Simulation summary

## normal-density amorphous SiO₂ generated by bond switching, one H2 molecule
PBE0-D3(BJ) on r²SCAN+rVV10 geometries results
remark: the same calculation in r2SCAN+rVV10 missed its lab check on average over such films; the glass is a bond-switching model; in some cells what the saddle joins is unconfirmed
median permeation activation energy E_P (5 cells, maximum along the most favorable pathway through the glass, measured from the free gas): 0.15 eV
median percolation barrier for diffusion through 5 glass cells, each measured from its deepest site: 0.31 eV

## low-k organosilicate glass (SiCOH) with a 1:3 CH3:Si ratio (Si₃₀C₁₀O₅₅H₃₀ supercell), one CO molecule, one cell, at the bottleneck, ring composition Si11O11, d(center–nearest atom, pristine glass) = 1.73 Å, contact d_min = 2.29 Å (O···H)
PBE0-D3(BJ) on r²SCAN+rVV10 geometries results
remark: not checked against measurements; the glass is a bond-switching model
energy barrier for permeation from the gas phase to the highest saddle point on the most favourable path through the glass: 0.53 eV
migration energy E_m (deepest site to the peak of the lowest-barrier path across the glass): 0.82 eV

## Si₄₂C₁₀O₆₄ model of amorphous silicon oxycarbide containing 9 at.% carbon and no hydrogen, one CO molecule, within a ring of 6 Si, 1 C and 5 O at a single cell's bottleneck, centred 1.78 Å from the nearest atom of the undeformed glass, tightest contact 2.30 Å from C to O
r²SCAN on r²SCAN+rVV10 geometries results
remark: not checked against measurements; the glass is a bond-switching model; for the intact gas, which may also react with the glass
energy barrier for permeation from the gas phase to the highest saddle point on the most favourable path through the glass: 2.82 eV
migration energy E_m (deepest site to the peak of the lowest-barrier path across the glass): 2.94 eV

## organosilicate glass (SiCOH) with two methyl groups to three Si (modelled as Si27C18O45H54), one He atom, at one cell's bottleneck, centred 2.15 Å from the nearest atom of the undisturbed glass, closest contact He to H 2.47 Å
r²SCAN on r²SCAN+rVV10 geometries results
remark: not checked against measurements; the glass is a bond-switching model; the gas only turns or shifts at the saddle; a lower path may be missing
energy barrier for permeation from the gas phase to the highest saddle point on the most favourable path through the glass: 0.09 eV
migration energy E_m (deepest site to the peak of the lowest-barrier path across the glass): 0.09 eV